Computed values

Formula	Space group	measured	Method	B0 [GPa]
Hf4TaC5	I4/m, tetragonal	-	MACE-MPA-0 (machine-learned potential)	307
Mg2CdZn3O6	Cm, monoclinic	-	SevenNet-l3i5 (machine-learned potential)	116
Ag2TlInI4	I422, tetragonal	-	GGA-PBEsol	24
NbWO4	Cmmm	-	GGA-PBEsol	279
W3S4Se2	Cm, monoclinic	-	MACE-MPA-0+D3(BJ) (machine-learned potential)	61
GaAlSbP	Cm, monoclinic	-	PET-OMAD-S (machine-learned potential)	62
Cd5ZnP2Bi2	Cmmm	-	PET-OMat-S (machine-learned potential)	31
KYSO	P2/m, monoclinic	-	MACE-MPA-0 (machine-learned potential)	51
Pt2CdSn	P-6m2, hexagonal	-	LDA	145
In3GaAlP5	R3m, rhombohedral	-	GFN1-xTB (tight binding)	69
ordered Sn0.5Si0.5	Imm2, orthorhombic	-	GFN1-xTB (tight binding)	62
Sn4S3O5	P1, triclinic	-	MACE-MPA-0+D3(BJ) (machine-learned potential)	75
Pd2HgTe3	P-3m1, trigonal	-	PET-OMat-S (machine-learned potential)	47
ordered Sc0.5In0.5N	P4/mmm, tetragonal	-	PET-OMAD-S (machine-learned potential)	182
fcc Cu	-	bulk modulus 137.8 GPa	MEAM (force field)	142
ZrSc7N8	Fm-3m, cubic	-	MACE-MPA-0 (machine-learned potential)	202
AuCu3Sn4	P-3m1, trigonal	-	MACE-MPA-0 (machine-learned potential)	71
TiV2MoO10	P4mm, tetragonal	-	CHGNet 0.3.0 (machine-learned potential)	49
In4AlP4Sb	I-4, tetragonal	-	GGA-PBEsol	65
Nb3Bi	Pm-3n	-	GGA-PBE	158
Rh2Co7Ag3	P3m1	-	MACE-MPA-0 (machine-learned potential)	159
Th2Se3S3	Pm	-	rVV10	34
LiMg7	Im-3m, cubic	-	GGA-PBE	32
MgZnAl4Se8	F-43m, cubic	-	SevenNet-l3i5 (machine-learned potential)	67